First-principles data

tetragonal AlCuF2Cl2 (space group No. 99) by PBE+D3(BJ) -> CBM effective mass 0.34 m0
orthorhombic PtNa2O2 (space group No. 71), (001) biaxial strain, ε = -2.4% by DFT-PBEsol -> CBM effective mass 0.82 m0
rutile nickel difluoride, (001) biaxial strain, ε = +1.6% by PBEsol+U -> CBM effective mass 1.98 m0
tetragonal HfIn2BaO6 (space group No. 123) by DFT-PBEsol -> CBM effective mass 0.44 m0
monoclinic Ge3SiO8 (space group No. 3) by DFT-r2SCAN -> CBM effective mass 0.29 m0
alpha-SnCN2H5I3 (space group No. 38), uniaxial [010] strain of +3% by PBEsol+D3(BJ) -> CBM effective mass 0.19 m0
rhombohedral Na3AsSe3 (space group No. 161) by DFT-PBEsol -> CBM effective mass 0.90 m0
tetragonal ZnSnO2 (space group No. 99) by DFT (LDA) (remark: doubtful) -> CBM effective mass 0.34 m0
tetragonal Al4PAs3 (space group No. 121) by DFT-r2SCAN -> CBM effective mass 0.31 m0
titanium(IV) oxide-B, uniaxial [010] strain of -2% by DFT-r2SCAN -> CBM effective mass 2.01 m0 [experiment: unstrained TiO2 (anatase, I41/amd): electron mass 1 m_e (approximate)]
rhombohedral InAl3O6 (space group No. 146) by DFT-PBE -> CBM effective mass 0.35 m0
orthorhombic Al4P3As (space group No. 38) by PBE+D3(BJ) -> CBM effective mass 0.31 m0
cubic perovskite cesium cadmium tribromide by PBEsol+D3 -> CBM effective mass 0.15 m0
ScGa2Y3N6 (space group C2/m) by DFT-PBEsol (remark: doubtful) -> CBM effective mass 0.34 m0
orthorhombic Ti2SrBa3O8 (space group No. 38), constrained to the Ba3SrZr2O8 lattice by DFT-PBEsol (remark: doubtful) -> CBM effective mass 0.72 m0
rhombohedral GeSi4C5 (space group No. 160) by GFN1-xTB (tight binding) -> CBM effective mass 0.48 m0
tetragonal Zr2HfGeO8 (space group No. 115) by DFT-PBE -> CBM effective mass 0.36 m0
tetragonal Ti2SnSrO6 (space group No. 123) by DFT (LDA) (remark: doubtful) -> CBM effective mass 0.57 m0
cubic zinc indate (ZnIn2O4) (space group No. 227), constrained to the ZnGa2O4 lattice by DFT-PBEsol -> CBM effective mass 0.23 m0
monoclinic HfGeSi2O8 (space group No. 3) by DFT-PBE -> CBM effective mass 0.51 m0
Ga2Al2PAs3 (space group Cm), +2% uniaxial strain along [100], other dimensions held by PBE+D4 -> CBM effective mass 0.08 m0
Al2BN3 (space group P63mc) by DFT-PBEsol -> CBM effective mass 0.50 m0
SnSiO4 (space group Cmmm) by WC -> CBM effective mass 0.27 m0
monoclinic TaSbS5 (space group No. 6) by DFT-PBE (remark: doubtful) -> CBM effective mass 1.23 m0